Computed values

- conversion of gaseous Ta((CH3)3CN)(N(CH3)2)3 and N2H4 into gaseous Ta((CH3)3CNH)(N(CH3)2)3(NH2NH) via addition: ωB97M-V//ωB97X-D3(BJ) κ_Eckart (highest TS, 100 °C) 7, κ_Eckart (highest TS, 200 °C) 3.1, κ_Eckart (highest TS, 300 °C) 2.1, κ_Eckart (highest TS, 400 °C) 1.7
- gas-phase abstraction reaction of H atoms with ZnCl2 to give ZnCl and HCl: ωB97M-V//ωB97X-D3(BJ) κ_Eckart (highest TS, 100 °C) 1.4, κ_Eckart (highest TS, 200 °C) 1.2, κ_Eckart (highest TS, 300 °C) 1.2, κ_Eckart (highest TS, 400 °C) 1.1
- gas-phase oxidative addition of NH3 to Ru(C6H6) to form RuH(C6H6)(NH2): ωB97M-V//ωB97X-D3(BJ) (ωB97X-V for some structures) Eckart transmission coefficient κ at 100 °C (highest TS, triplet pathway) 2.4, Eckart transmission coefficient κ at 200 °C (highest TS, triplet pathway) 1.7, Eckart transmission coefficient κ at 300 °C (highest TS, triplet pathway) 1.5, Eckart transmission coefficient κ at 400 °C (highest TS, triplet pathway) 1.3
- gas-phase reaction HfCp2Cl2 + cyclo[NHSiH2NHSiH2] → Hf(cyclo[NSiH2NHSiH2])Cp2Cl + HCl, second reactant: a molecular model of a silazane ring of two Si; surface modeled: silicon nitride: ωB97M-V//ωB97X-D3(BJ) κ_Eckart (highest TS, 100 °C) 1, κ_Eckart (highest TS, 200 °C) 1, κ_Eckart (highest TS, 300 °C) 1, κ_Eckart (highest TS, 400 °C) 1
- gas-phase ligand exchange between Ti(CH3)Cl3 and SiH2Cl2 to form TiCl4 and SiH2ClCH3: ωB97M-V//ωB97X-D3(BJ) κ_Eckart (highest TS, 100 °C) 1, κ_Eckart (highest TS, 200 °C) 1, κ_Eckart (highest TS, 300 °C) 1, κ_Eckart (highest TS, 400 °C) 1
- bimolecular gas-phase abstraction step SiH3 + IrCl3 → SiH3Cl + IrCl2: ωB97M-V//ωB97X-D3(BJ) κ_Eckart (highest TS, 100 °C) 1, κ_Eckart (highest TS, 200 °C) 1, κ_Eckart (highest TS, 300 °C) 1, κ_Eckart (highest TS, 400 °C) 1
- gas-phase ligand exchange Mo(CH2CHCH2)Cp(CO)2 + Zn(C2H5)2 → Mo(C2H5)Cp(CO)2 + Zn(CH2CHCH2)(C2H5): ωB97M-V//ωB97X-D3(BJ) κ_Eckart (highest TS, 100 °C) 1, κ_Eckart (highest TS, 200 °C) 1, κ_Eckart (highest TS, 300 °C) 1, κ_Eckart (highest TS, 400 °C) 1
- reaction of BBr3 with Si2H6 to form BBr2SiH3 and SiH3Br in the gas phase: ωB97M-V//ωB97X-D3(BJ) κ_Eckart (highest TS, 100 °C) 1, κ_Eckart (highest TS, 200 °C) 1, κ_Eckart (highest TS, 300 °C) 1, κ_Eckart (highest TS, 400 °C) 1
- gas-phase reaction HfI4 + Si(OH)2(OSiH3)2 → Hf(OSi(OH)(OSiH3)2)I3 + HI, second reactant: a molecular model of a geminal silanol; surface modeled: silica: ωB97M-V//ωB97X-D3(BJ) (remark: another of the model's groups binds in the highest saddle, which may lie too low) κ_Eckart (highest TS, 100 °C) 1, κ_Eckart (highest TS, 200 °C) 1, κ_Eckart (highest TS, 300 °C) 1, κ_Eckart (highest TS, 400 °C) 1
- gas-phase silylation MoO2(acac)2 + SiH4 → MoO2(SiH3)(acac) + Hacac, Hacac: acetylacetone (enol), acac: acetylacetonate: ωB97M-V//ωB97X-D3(BJ) (ωB97X-V for some structures) κ_Eckart (highest TS, 100 °C) 4.3, κ_Eckart (highest TS, 200 °C) 2.2, κ_Eckart (highest TS, 300 °C) 1.7, κ_Eckart (highest TS, 400 °C) 1.5
- the gas-phase reaction HfCl4 + SiH(NH2)3 → HfHCl3 + SiCl(NH2)3, second reactant: a molecular model of a hydride on nitride; surface modeled: silicon nitride: ωB97M-V//ωB97X-D3(BJ) (remark: another of the model's groups binds in the highest saddle, which may lie too low) κ_Eckart (highest TS, 100 °C) 1, κ_Eckart (highest TS, 200 °C) 1, κ_Eckart (highest TS, 300 °C) 1, κ_Eckart (highest TS, 400 °C) 1
- gas-phase ligand exchange Cu(acac)2 + SiH2Cl2 → CuH(acac) + SiHCl2OC(CH3)(CHC(CH3)(O)), acac: acetylacetonate: ωB97M-V//ωB97X-D3(BJ) κ_Eckart (highest TS, 100 °C) 1, κ_Eckart (highest TS, 200 °C) 1, κ_Eckart (highest TS, 300 °C) 1, κ_Eckart (highest TS, 400 °C) 1
- gas-phase conversion of SiH2Cl2 to SiHCl2OCHO via protonolysis by HCOOH with release of H2: ωB97M-V//ωB97X-D3(BJ) κ_Eckart (highest TS, 100 °C) 1.8, κ_Eckart (highest TS, 200 °C) 1.4, κ_Eckart (highest TS, 300 °C) 1.3, κ_Eckart (highest TS, 400 °C) 1.2
- gas-phase reaction MoO2Br2 + Si(OH)(NH2)3 → MoO(OSi(NH2)3)(OH)Br2, second reactant: a molecular model of a silanol on nitride; surface modeled: silicon nitride: ωB97M-V//ωB97X-D3(BJ) (remark: another of the model's groups binds in the highest saddle, which may lie too low) κ_Eckart (highest TS, 100 °C) 1.9, κ_Eckart (highest TS, 200 °C) 1.5, κ_Eckart (highest TS, 300 °C) 1.3, κ_Eckart (highest TS, 400 °C) 1.2
- gas-phase reaction Mo(MeCp)(CO)2(NO) + Si(NH2)4 → Mo(NH2)(CO)2(NO) + Si(NH2)3(cyclo[C(CH3)CHCHCHCH]), second reactant: a molecular model of an amino group; surface modeled: silicon nitride: ωB97M-V//ωB97X-D3(BJ) (remark: another of the model's groups binds in the highest saddle, which may lie too low) κ_Eckart (highest TS, 100 °C) 1, κ_Eckart (highest TS, 200 °C) 1, κ_Eckart (highest TS, 300 °C) 1, κ_Eckart (highest TS, 400 °C) 1
- gas-phase ligand exchange MoH2Cp2 + BCl3 → MoHCp2Cl + BHCl2: ωB97M-V//ωB97X-D3(BJ) κ_Eckart (highest TS, 100 °C) 1.1, κ_Eckart (highest TS, 200 °C) 1, κ_Eckart (highest TS, 300 °C) 1, κ_Eckart (highest TS, 400 °C) 1
- the gas-phase ligand exchange ScBr3 + SiH2Cl2 → ScBr2Cl + SiH2BrCl: ωB97M-V//ωB97X-D3(BJ) κ_Eckart (highest TS, 100 °C) 1, κ_Eckart (highest TS, 200 °C) 1, κ_Eckart (highest TS, 300 °C) 1, κ_Eckart (highest TS, 400 °C) 1
- gas-phase ligand exchange SiHCl3 + Al(N(CH3)2)3 → SiHCl2N(CH3)2 + Al(N(CH3)2)2Cl: ωB97M-V//ωB97X-D3(BJ) κ_Eckart (highest TS, 100 °C) 1, κ_Eckart (highest TS, 200 °C) 1, κ_Eckart (highest TS, 300 °C) 1, κ_Eckart (highest TS, 400 °C) 1
- gas-phase protolytic ligand exchange between TaF5 and HN(CH3)2 forming Ta(N(CH3)2)F4 and HF: ωB97M-V//ωB97X-D3(BJ) κ_Eckart (highest TS, 100 °C) 1, κ_Eckart (highest TS, 200 °C) 1, κ_Eckart (highest TS, 300 °C) 1, κ_Eckart (highest TS, 400 °C) 1
- gas-phase reaction Ru(cymene) + Si(OH)4 → RuH(OSi(OH)3)(cymene), second reactant: a molecular model of a silanol, in a model with no Si-H; surface modeled: silica; cymene: p-cymene: ωB97M-V//ωB97X-D3(BJ) (ωB97X-V for some structures) (remark: another of the model's groups binds in the highest saddle, which may lie too low) Eckart tunnelling factor κ for the highest singlet-path TS at 100 °C 1, Eckart tunnelling factor κ for the highest singlet-path TS at 200 °C 1, Eckart tunnelling factor κ for the highest singlet-path TS at 300 °C 1, Eckart tunnelling factor κ for the highest singlet-path TS at 400 °C 1
- gas-phase conversion of SiH2Cl2 to SiH2ClOCH(CH3)2 via protonolysis by CH3CH(CH3)OH with release of HCl: ωB97M-V//ωB97X-D3(BJ) κ_Eckart (highest TS, 100 °C) 1, κ_Eckart (highest TS, 200 °C) 1, κ_Eckart (highest TS, 300 °C) 1, κ_Eckart (highest TS, 400 °C) 1
- gas-phase reaction Hf(CH3O)3Cp + HOSiH2OSiH2OH → Hf(OSiH2OSiH2OH)(CH3O)3 + CpH, path: direct proton transfer from the second OH; second reactant: a molecular model of a pair of neighbouring silanols; surface modeled: silica: ωB97M-V//ωB97X-D3(BJ) κ_Eckart (highest TS, 100 °C) 1, κ_Eckart (highest TS, 200 °C) 1, κ_Eckart (highest TS, 300 °C) 1, κ_Eckart (highest TS, 400 °C) 1
- gas-phase conversion of the N,N'-dimethylacetamidinate complex Ir(Me-amd)(CO)2 to IrH(Me-amd)(SiH3)(CO)2 by oxidative addition of SiH4, Me-amd: N,N'-dimethylacetamidinate: ωB97M-V//ωB97X-D3(BJ) κ_Eckart (highest TS, 100 °C) 1, κ_Eckart (highest TS, 200 °C) 1, κ_Eckart (highest TS, 300 °C) 1, κ_Eckart (highest TS, 400 °C) 1
- the gas-phase reaction WF6 + HOSiH2OSiH2OH → W(OSiH2OSiH2OH)F5 + HF, second reactant: a molecular model of a pair of neighbouring silanols; surface modeled: silica: ωB97M-V//ωB97X-D3(BJ) κ_Eckart (highest TS, 100 °C) 1.1, κ_Eckart (highest TS, 200 °C) 1.1, κ_Eckart (highest TS, 300 °C) 1, κ_Eckart (highest TS, 400 °C) 1